Computed values

According to rev-vdW-DF2, the reaction NCCN* → 2 CN* on Ru(0001) has a carbon–carbon distance in the transition structure (bond being broken) of 1.94 angstrom, a ν_imag of the transition state (magnitude, slab frozen) of 368 cm⁻¹, a net atomic Bader charges summed over the adsorbate in the transition state of -1.36 e and a ZPE(TS) − ZPE(reactant state) of -0.08 eV.

According to rev-vdW-DF2, the reaction cyclo[CCHCHCHCH]* → CHCHCHCHC* on Si-terminated C54-TiSi2(111) has a carbon–carbon distance in the transition structure (bond being broken) of 2.25 angstrom, a ν_imag of the transition state (magnitude, slab frozen) of 76 cm⁻¹, a net atomic Bader charges summed over the adsorbate in the transition state of -2.18 e and a ZPE(TS) − ZPE(reactant state) of -0.14 eV.

At the rev-vdW-DF2 level, the reaction C6H6* → CHCHCHCHCHCH* on Mo(110) shows a carbon–carbon distance in the transition structure (bond being broken) of 1.97 angstrom, a ν_imag of the transition state (magnitude, slab frozen) of 422 cm⁻¹, a net atomic Bader charges summed over the adsorbate in the transition state of -1.40 e and a ZPE(TS) − ZPE(reactant state) of -0.09 eV.

At the rev-vdW-DF2 level, the decomposition of surface-bound CH2CHCH to surface-bound C2H2 and CH2 on silicon-terminated NiSi2(111) shows a carbon–carbon distance in the transition structure (bond being broken) of 2.38 angstrom, a ν_imag of the transition state (magnitude, slab frozen) of 339 cm⁻¹, a net atomic Bader charges summed over the adsorbate in the transition state of -2.04 e and a ZPE(TS) − ZPE(reactant state) of -0.12 eV.

According to rev-vdW-DF2, CH2CN(a) → CH2(a) + CN(a), CoAl(110), Al/Co termination has a carbon–carbon distance in the transition structure (bond being broken) of 1.83 angstrom, a ν_imag of the transition state (magnitude, slab frozen) of 468 cm⁻¹, a net atomic Bader charges summed over the adsorbate in the transition state of -1.44 e and a ZPE(TS) − ZPE(reactant state) of -0.08 eV.

According to rev-vdW-DF2, the CCCC(a) → 2 C2(a) step on a tetragonal MoSi2(112) slab with Si termination (remark: the saddle has no imaginary mode on a rigid slab; the surface itself rearranges; the barrier may be too low, as DFT didn't follow the whole path) has a carbon–carbon distance in the transition structure (bond being broken) of 2.74 angstrom, a net atomic Bader charges summed over the adsorbate in the transition state of -4.68 e and a ZPE(TS) − ZPE(reactant state) of -0.12 eV.

According to rev-vdW-DF2, the reaction ring-C6* → chain-C6* on Ni/Si-terminated NiSi(111) (chain-C6: a chain of bare carbon atoms, ring-C6: a ring of bare carbon atoms) (remark: the surface itself rearranges) has a carbon–carbon distance in the transition structure (bond being broken) of 2.32 angstrom, a ν_imag of the transition state (magnitude, slab frozen) of 210 cm⁻¹, a net atomic Bader charges summed over the adsorbate in the transition state of -3.07 e and a ZPE(TS) − ZPE(reactant state) of -0.10 eV.

According to rev-vdW-DF2, CH3C(CH)O* → CH3CO* + CH* on Ir(111) has a carbon–carbon distance in the transition structure (bond being broken) of 1.77 angstrom, a ν_imag of the transition state (magnitude, slab frozen) of 497 cm⁻¹, a net atomic Bader charges summed over the adsorbate in the transition state of -0.54 e and a ZPE(TS) − ZPE(reactant state) of -0.09 eV.

According to rev-vdW-DF2, CCNH2(ads) → CNH2(ads) + C(ads) on Co(0001) has a carbon–carbon distance in the transition structure (bond being broken) of 1.91 angstrom, a ν_imag of the transition state (magnitude, slab frozen) of 381 cm⁻¹, a net atomic Bader charges summed over the adsorbate in the transition state of -0.71 e and a ZPE(TS) − ZPE(reactant state) of -0.04 eV.

At the rev-vdW-DF2 level, the decomposition of surface-bound CHCC to surface-bound CH and C2 on aluminum-terminated RuAl(100) shows a carbon–carbon distance in the transition structure (bond being broken) of 2.02 angstrom, a ν_imag of the transition state (magnitude, slab frozen) of 411 cm⁻¹, a net atomic Bader charges summed over the adsorbate in the transition state of -3.25 e and a ZPE(TS) − ZPE(reactant state) of -0.10 eV.

At the rev-vdW-DF2 level, CH2C(C)O(ads) → CH2CO(ads) + C(ads) on Rh(111) shows a carbon–carbon distance in the transition structure (bond being broken) of 1.99 angstrom, a ν_imag of the transition state (magnitude, slab frozen) of 301 cm⁻¹, a net atomic Bader charges summed over the adsorbate in the transition state of -0.48 e and a ZPE(TS) − ZPE(reactant state) of -0.08 eV.

According to rev-vdW-DF2, the formation of CH3* and C* from CH3C* on the Si-terminated (011) facet of RhSi in the MnP structure (axis convention b < a < c) has a carbon–carbon distance in the transition structure (bond being broken) of 2.08 angstrom, a ν_imag of the transition state (magnitude, slab frozen) of 409 cm⁻¹, a net atomic Bader charges summed over the adsorbate in the transition state of -1.58 e and a ZPE(TS) − ZPE(reactant state) of -0.08 eV.

According to rev-vdW-DF2, the reaction (Cp)* → CHCHCHCHCH* on W(110) has a carbon–carbon distance in the transition structure (bond being broken) of 1.98 angstrom, a ν_imag of the transition state (magnitude, slab frozen) of 409 cm⁻¹, a net atomic Bader charges summed over the adsorbate in the transition state of -1.47 e and a ZPE(TS) − ZPE(reactant state) of -0.07 eV.

According to rev-vdW-DF2, the reaction CH2C(O)CHC(CH2)O* → CH2C(O)CHCO* + CH2* on Ni(111) has a carbon–carbon distance in the transition structure (bond being broken) of 2.04 angstrom, a ν_imag of the transition state (magnitude, slab frozen) of 384 cm⁻¹, a net atomic Bader charges summed over the adsorbate in the transition state of -1.26 e and a ZPE(TS) − ZPE(reactant state) of -0.12 eV.

At the rev-vdW-DF2 level, the elementary step CCCCC* → CCCC* + C* on IrAl(110) with mixed Al/Ir termination shows a carbon–carbon distance in the transition structure (bond being broken) of 2.23 angstrom, a ν_imag of the transition state (magnitude, slab frozen) of 305 cm⁻¹, a net atomic Bader charges summed over the adsorbate in the transition state of -2.37 e and a ZPE(TS) − ZPE(reactant state) of -0.05 eV.

According to rev-vdW-DF2, the reaction star-C4* → CCC* + C* on Si-terminated tetragonal WSi2(112) (star-C4: three bare carbon atoms around a fourth) (remark: the surface itself rearranges) has a carbon–carbon distance in the transition structure (bond being broken) of 2.13 angstrom, a ν_imag of the transition state (magnitude, slab frozen) of 376 cm⁻¹, a net atomic Bader charges summed over the adsorbate in the transition state of -4.44 e and a ZPE(TS) − ZPE(reactant state) of -0.06 eV.

According to rev-vdW-DF2, the reaction CH3CCHCCH3* → CH3CCH* + CH3C* on Al/Ni-terminated NiAl(110) has a carbon–carbon distance in the transition structure (bond being broken) of 1.89 angstrom, a ν_imag of the transition state (magnitude, slab frozen) of 361 cm⁻¹, a net atomic Bader charges summed over the adsorbate in the transition state of -2.11 e and a ZPE(TS) − ZPE(reactant state) of -0.05 eV.

At the rev-vdW-DF2 level, the reaction chain-C6* → CCCCC* + C* on Al-terminated Al3Ti(110) (chain-C6: a chain of bare carbon atoms) (remark: the barrier may be too low, as DFT didn't follow the whole path) shows a carbon–carbon distance in the transition structure (bond being broken) of 2.38 angstrom, a ν_imag of the transition state (magnitude, slab frozen) of 158 cm⁻¹, a net atomic Bader charges summed over the adsorbate in the transition state of -6.84 e and a ZPE(TS) − ZPE(reactant state) of -0.06 eV.

According to rev-vdW-DF2, the reaction cyclo[CCH2CHCHCHCHCHCH]* → CH2CCHCHCHCHCHCH* on Al-terminated θ-CuAl2(001) has a carbon–carbon distance in the transition structure (bond being broken) of 2.05 angstrom, a ν_imag of the transition state (magnitude, slab frozen) of 390 cm⁻¹, a net atomic Bader charges summed over the adsorbate in the transition state of -3.02 e and a ZPE(TS) − ZPE(reactant state) of -0.07 eV.

According to rev-vdW-DF2, the reaction CHCHCCHCH* → CHCHCCH* + CH* on Co/Si-terminated CoSi2(110) has a carbon–carbon distance in the transition structure (bond being broken) of 2.52 angstrom, a ν_imag of the transition state (magnitude, slab frozen) of 298 cm⁻¹, a net atomic Bader charges summed over the adsorbate in the transition state of -3.60 e and a ZPE(TS) − ZPE(reactant state) of -0.09 eV.

According to rev-vdW-DF2, the reaction CH3C(C)C(CH)CH3* → CH3C(C)CCH3* + CH* on Ru/Si-terminated CsCl-type RuSi(110) has a carbon–carbon distance in the transition structure (bond being broken) of 2.07 angstrom, a ν_imag of the transition state (magnitude, slab frozen) of 310 cm⁻¹, a net atomic Bader charges summed over the adsorbate in the transition state of -2.00 e and a ZPE(TS) − ZPE(reactant state) of -0.08 eV.

At the rev-vdW-DF2 level, the reaction CH2C* → CH2* + C* on Si-terminated TaSi2(10-12) shows a carbon–carbon distance in the transition structure (bond being broken) of 2.20 angstrom, a ν_imag of the transition state (magnitude, slab frozen) of 189 cm⁻¹, a net atomic Bader charges summed over the adsorbate in the transition state of -2.36 e and a ZPE(TS) − ZPE(reactant state) of -0.07 eV.

At the rev-vdW-DF2 level, the reaction (Cp)* → CHCHCHCHCH* on Si-terminated PtSi(011) (axes b < a < c) shows a carbon–carbon distance in the transition structure (bond being broken) of 2.33 angstrom, a ν_imag of the transition state (magnitude, slab frozen) of 481 cm⁻¹, a net atomic Bader charges summed over the adsorbate in the transition state of -0.98 e and a ZPE(TS) − ZPE(reactant state) of -0.10 eV.

At the rev-vdW-DF2 level, breakdown of CHC already adsorbed on Si-terminated Mo3Si(110) into CH* and adsorbed C shows a carbon–carbon distance in the transition structure (bond being broken) of 2.11 angstrom, a ν_imag of the transition state (magnitude, slab frozen) of 398 cm⁻¹, a net atomic Bader charges summed over the adsorbate in the transition state of -2.04 e and a ZPE(TS) − ZPE(reactant state) of -0.08 eV.

According to rev-vdW-DF2, the reaction CH3C* → CH3* + C* on Mo/N-terminated β-Mo2N(001) has a carbon–carbon distance in the transition structure (bond being broken) of 2.03 angstrom, a ν_imag of the transition state (magnitude, slab frozen) of 543 cm⁻¹, a net atomic Bader charges summed over the adsorbate in the transition state of -1.18 e and a ZPE(TS) − ZPE(reactant state) of -0.07 eV.

At the rev-vdW-DF2 level, CHCHCHCHCCCHCH* decomposition to CHCHCCCHCH* + C2H2* on an Si-terminated IrSi(011) slab with axes labelled so that b < a < c shows a carbon–carbon distance in the transition structure (bond being broken) of 2.07 angstrom, a ν_imag of the transition state (magnitude, slab frozen) of 419 cm⁻¹, a net atomic Bader charges summed over the adsorbate in the transition state of -2.35 e and a ZPE(TS) − ZPE(reactant state) of -0.08 eV.

At the rev-vdW-DF2 level, CHCHCHC* → CHCHC* + CH* on the Si-terminated HfSi(210) surface (b < c < a) shows a carbon–carbon distance in the transition structure (bond being broken) of 2.10 angstrom, a ν_imag of the transition state (magnitude, slab frozen) of 371 cm⁻¹, a net atomic Bader charges summed over the adsorbate in the transition state of -3.23 e and a ZPE(TS) − ZPE(reactant state) of -0.09 eV.

According to rev-vdW-DF2, the reaction C2* → 2 C* on Sc/Si-terminated ScSi(010) (axes c < a < b) has a carbon–carbon distance in the transition structure (bond being broken) of 2.31 angstrom, a ν_imag of the transition state (magnitude, slab frozen) of 200 cm⁻¹, a net atomic Bader charges summed over the adsorbate in the transition state of -3.09 e and a ZPE(TS) − ZPE(reactant state) of -0.06 eV.

According to rev-vdW-DF2, the elementary step CCCC* → CCC* + C* on CoSi(100) with mixed Co/Si termination (remark: the surface itself rearranges) has a carbon–carbon distance in the transition structure (bond being broken) of 2.05 angstrom, a ν_imag of the transition state (magnitude, slab frozen) of 111 cm⁻¹, a net atomic Bader charges summed over the adsorbate in the transition state of -3.50 e and a ZPE(TS) − ZPE(reactant state) of -0.05 eV.